Computed values

compound & symmetry & system & theory & remark & ω$_{max}$(Γ) [cm-1] \\
\hline
tetragonal CdSb$_2$ & I4$_1$22 & (110) plane strained biaxially by +0.75% & r²SCAN & without LO-TO splitting & 176 \\